{"compound": "BaO3Pd2", "space_group": "Cmmm, #65", "system": "(001) slab", "method": "r2SCAN", "work function [eV]": 2.25}
{"compound": "CuPS", "space_group": "Pnma, #62", "system": "(011) slab", "method": "r2SCAN+rVV10", "work function [eV]": 5.32}
{"compound": "AuBe2", "space_group": "Fd-3m, #227", "system": "(211) slab", "method": "r2SCAN", "work function [eV]": 4.91}
{"compound": "BaGe2Mn2", "space_group": "I4/mmm, #139", "system": "(105) slab", "method": "r2SCAN", "work function [eV]": 3.00}
{"compound": "CuLi2Sn", "space_group": "F-43m, #216", "system": "(110) slab", "method": "r2SCAN", "work function [eV]": 4.00}
{"compound": "B4PrRu4", "space_group": "P42/n, #86", "system": "(310) slab", "method": "r2SCAN", "work function [eV]": 4.16}
{"compound": "Mg2Si2Sr", "space_group": "I4/mmm, #139", "system": "(103) slab", "method": "r2SCAN", "work function [eV]": 3.49}
{"compound": "Ca2Rh3Sb", "space_group": "R-3m, #166", "system": "(10-17) slab", "method": "r2SCAN", "work function [eV]": 3.34}
{"compound": "Cu4Sn2Sr", "space_group": "I4/mcm, #140", "system": "(310) slab", "method": "r2SCAN", "work function [eV]": 3.89}
{"compound": "BaPd2As2", "space_group": "P4/mmm", "system": "(113) surface", "method": "r2SCAN", "work function [eV]": 3.54}
{"compound": "BHf5Si3", "space_group": "P63/mcm, #193", "system": "(11-22) slab", "method": "PBEsol", "work function [eV]": 3.86}
{"compound": "ThRu3C", "space_group": "Pm-3m", "system": "(110) surface", "method": "r2SCAN+rVV10", "work function [eV]": 3.88}
{"compound": "L12 Ga3Sc", "space_group": "Pm-3m, #221", "system": "(221) slab", "method": "r2SCAN", "work function [eV]": 4.03}
{"compound": "Ru2ScTi", "space_group": "P4/mmm, #123", "system": "(211) slab", "method": "PBEsol", "work function [eV]": 3.75}
{"compound": "S3SiY4", "space_group": "I4/mmm, #139", "system": "(100) slab", "method": "r2SCAN", "work function [eV]": 2.74}
{"compound": "HfZrAlSi", "space_group": "Amm2", "system": "(110) surface", "method": "PBEsol", "work function [eV]": 4.33}
{"compound": "CdIn", "space_group": "P4/mmm, #123", "system": "(112) slab", "method": "r2SCAN+rVV10", "work function [eV]": 4.03}
{"compound": "InLaTe", "space_group": "P4/nmm, #129", "system": "(102) slab", "method": "r2SCAN+rVV10", "work function [eV]": 4.17}
{"compound": "HfMoNb4Ti2", "space_group": "C2/m, #12", "system": "(71-2) slab", "method": "r2SCAN", "work function [eV]": 4.44}
{"compound": "TiNi11Be8", "space_group": "P4/mmm", "system": "(113) surface, no spin", "method": "r2SCAN", "work function [eV]": 4.73}
{"compound": "PPdRh", "space_group": "F-43m, #216", "system": "(110) slab", "method": "PBEsol", "work function [eV]": 4.90}
{"compound": "LiO4Ti2 spinel", "system": "(310) slab", "method": "r2SCAN", "work function [eV]": 3.34}
{"compound": "BiGe2O6", "space_group": "P-31m", "system": "(2-1-12) surface", "method": "r2SCAN+rVV10", "work function [eV]": 7.06}
{"compound": "Be2Cu", "space_group": "I4/mmm, #139", "system": "(103) slab", "method": "r2SCAN", "work function [eV]": 5.18}
{"compound": "FeCoPt2", "space_group": "P4/mmm", "system": "(111) surface", "method": "r2SCAN", "work function [eV]": 4.95}
{"compound": "TaRu3C", "space_group": "Pm-3m", "system": "(310) surface", "method": "r2SCAN+rVV10", "work function [eV]": 4.61}
{"compound": "Lu5Ir3", "space_group": "P63/mcm", "system": "(10-12) surface", "method": "r2SCAN", "work function [eV]": 3.35}
{"compound": "CSnTi2 MAX phase", "space_group": "P63/mmc, #194", "system": "(10-10) slab", "method": "PBEsol", "work function [eV]": 3.99}
{"compound": "CaF2-type CoSi2", "system": "(331) slab, no spin", "method": "r2SCAN", "work function [eV]": 4.97, "measured": "CoSi2 (Fm-3m): work function = 4.4 eV"}
{"compound": "LaO3Sr2", "space_group": "Immm, #71", "system": "(150) slab", "method": "r2SCAN", "work function [eV]": 2.80}
{"compound": "Dy2Ir3Al", "space_group": "R-3m", "system": "(20-25) surface", "method": "r2SCAN", "work function [eV]": 3.70}
{"compound": "O4TiW", "space_group": "C2/m, #12", "system": "(20-1) slab", "method": "r2SCAN+rVV10", "work function [eV]": 4.82}